{"formula": "AlN(0001) with 3/4 ML of F (1 ML = one per top-layer Al atom)", "case": "surface Al atom (bonded to 3 N; 2.0 Å below the adsorbate-free surface's top heavy atom) beside intact adsorbed HNMe2, coverage 1.00 per nm²", "xc": "HSE06 ΔSCF on r2SCAN+rVV10 geometries", "remark": "its lab check passed, but had no case like this; the slab has an unscreened polarization field; the slab's own field lowers the top's lines by roughly 0.55 eV against the substrate's; its calibration, in a metal, may not carry over; a bond of the surface opens", "Al 2p3/2 BE (vs. E_vac of the adsorbate-free surface, one-point calibration to experiment) [eV]": 80.76}
{"formula": "am-Al₂O₃ with a surface F concentration of 7.2 at./nm²", "case": "surface Al atom (bonded to F, H and 4 O; 1.8 Å below the adsorbate-free surface's top heavy atom) beside intact adsorbed SiHMe3, coverage 0.90 per nm²", "xc": "r2SCAN ΔSCF on r2SCAN+rVV10 geometries", "remark": "its lab check passed, but had no case like this; one small patch, and a learned potential made the glass; the surface is metastable, as it has a lower form; its calibration, in a metal, may not carry over", "Al 2p3/2 BE (vs. E_vac of the adsorbate-free surface, one-point calibration to experiment) [eV]": 81.67}